{"compound": "Ru45Al30C25 as a non-crystalline solid", "system": "formed by rapid cooling of the melt", "method": "PBEsol", "remark": "some light atoms bonded to each other; a learned potential made the glass", "characteristic distance from C to its nearest C neighbour [Å]": 2.89, "characteristic distance from C to its nearest Al neighbour [Å]": 2.23, "characteristic distance from C to its nearest Ru neighbour [Å]": 2.00, "characteristic distance from Al to its nearest Al neighbour [Å]": 2.73, "characteristic distance from Al to its nearest Ru neighbour [Å]": 2.49, "characteristic distance from Ru to its nearest Ru neighbour [Å]": 2.70}